formula & space group & case & method & remark & result \\
\hline
gas-phase oxygen transfer Ir(C2H4)Cp + N2O → IrO(C2H4)Cp + N2 & - & - & CCSD(T)//ωB97X-D3(BJ) & the same calculation in ωB97M-V missed its lab check on transition metals' reaction enthalpies & ΔH_rxn at 298 K -237.1 kJ mol⁻¹ \\
rutile titania & P4₂/mnm & Al substitutional on Ti, charge +1, spin 1, about Cs symmetry, nucleus: O with 2 Ti at 1.87 to 2.06 Å and 1 Al at 1.92 Å, 2.66 Å from the atom with the most spin & r²SCAN on HSE06 geometries & - & ¹⁷O C_Q -1.82 MHz; Voronoi atomic spin population ρ 0.074 electrons \\
4H-SiC (space group P6₃mc) in which Sn replaces 2.08% of the C atoms (1.0×10²¹ cm⁻³) & - & neutral dopants periodically arranged on hexagonal sites (4 Si neighbors, symmetry 3m), undoped lattice constants from r2SCAN, SOC omitted & LAK on r²SCAN geometries & not checked against measurements; another form is close in energy, and other methods may prefer it & number of free carriers per dopant atom in the host bands 0.00 \\
NbOsTe₄ & Pmn2₁ & r2SCAN-relaxed structure, a < b < c & GGA-PBEsol & without dispersion, so weakly bound layers or chains may lie too far apart & Sharvin conductance per unit area through the (111) plane 0.188 ×10¹⁵ S/m² \\
clean Si(001)-(2×1) surface & - & reaction SiHCl(g) → SiHCl* (addition to dangling bonds; the Si atom bridges the two sites) at neighbouring atoms of two dimers in one row (bare Si and bare Si), 2.36 nm² surface cell & HSE06-D3(BJ)//r²SCAN+rVV10 & not checked against measurements; a state with two lone dangling bonds may have a lower, spin-polarized form & energy of reaction, from isolated reactants to product -3.28 eV \\
amorphous Al2O3 with 7.2 OH per nm² & - & full inhibitor layer of benzenethiol (bound by PhSH + OH* → C6H5S* + H2O), 1.11 nm² cell, 2.7 molecules per nm² & r²SCAN+rVV10 & one patch of a glass that a learned potential made; the full layer is unfavourable at 200 °C and 100 Pa; the slab has a lower form & average S-Al bond length to the surface 2.28 Å; mean Bader charge of the largest adsorbed fragment of a molecule -0.76 e; change in cell dipole moment relative to the uninhibited surface, positive with the positive end outward -0.24 e Å \\
AlN(0001) with a mixed 3:1 NH₂:NH₃ termination, one group on every top Al atom & - & reaction N-H* + HfCp2Cl2 → N-Hf(C5H5)Cl2* + CpH (with that N pulled off the surface, so that the unit has no bond to the surface; HfCp2Cl2 = dichlorobis(cyclopentadienyl)hafnium), at a gas pressure of 10 Pa, in a 1.00 nm² simulation cell & transition-state theory on optB88-vdW//r²SCAN+rVV10 & r2SCAN+rVV10 missed its lab check on sticking probabilities; a higher saddle may lie on the way; a lower path may exist; the polar slab has an unscreened field; with estimated vibrations & log10[k(250 °C)/s⁻¹] for the adsorbed precursor state reacting -13.0 \\
monoclinic HfO2 & P21/c & interstitial H, charge +1, C1 symmetry, atom: the defect's H, with 1 O and 1 Hf as neighbours & r²SCAN & - & O–H–Hf bond angle 68 degrees; d(H···O) to the closest acceptor that O–H points towards 1.93 Å; O···O distance to the nearest acceptor that the O–H bond points toward 2.61 Å; O–H···O bond angle for the closest acceptor that O–H points towards 124 degrees \\